DFT results

Rb2MnPdCl6 (space group P4/mmm) by r²SCAN+U → theoretical density 3.58 g/cm^3, formation energy ΔE<sub>cp</sub> relative to the most competing phases 14 meV atom⁻¹
hexagonal Be<sub>4</sub>CuLi (space group P6<sub>3</sub>mc) by r2SCAN → theoretical density 3.22 g/cm^3, formation energy ΔE<sub>cp</sub> relative to the most competing phases 31 meV atom⁻¹, cohesive energy per atom 3.49 eV atom⁻¹, density of states at the Fermi level 0.11 per eV per atom
orthorhombic Al<sub>4</sub>Fe<sub>4</sub>NiW (space group Pmmn) by r2SCAN → theoretical density 8.02 g/cm^3, formation energy ΔE<sub>cp</sub> relative to the most competing phases 59 meV atom⁻¹, cohesive energy per atom 4.82 eV atom⁻¹, density of states at the Fermi level 0.23 per eV per atom
rhombohedral KO<sub>3</sub>Os (space group R-3m) by r2SCAN → theoretical density 6.74 g/cm^3, formation energy ΔE<sub>cp</sub> relative to the most competing phases 45 meV atom⁻¹, cohesive energy per atom 4.93 eV atom⁻¹
hexagonal Au<sub>6</sub>GaIn<sub>2</sub> (space group P-62m) by r2SCAN → theoretical density 14.85 g/cm^3, formation energy ΔE<sub>cp</sub> relative to the most competing phases 80 meV atom⁻¹, cohesive energy per atom 3.22 eV atom⁻¹, density of states at the Fermi level 0.26 per eV per atom
CrUO6 (space group C2) by r²SCAN+U → theoretical density 4.47 g/cm^3, formation energy ΔE<sub>cp</sub> relative to the most competing phases -26 meV atom⁻¹
InSnS2 (space group R-3m) by r2SCAN → theoretical density 5.29 g/cm^3, formation energy ΔE<sub>cp</sub> relative to the most competing phases 172 meV atom⁻¹, cohesive energy per atom 3.33 eV atom⁻¹, density of states at the Fermi level 0.46 per eV per atom
tetragonal Cr<sub>2</sub>MnP (space group I-42m) by PBE → theoretical density 6.92 g/cm^3, formation energy ΔE<sub>cp</sub> relative to the most competing phases 55 meV atom⁻¹, cohesive energy per atom 4.24 eV atom⁻¹, density of states at the Fermi level 1.26 per eV per atom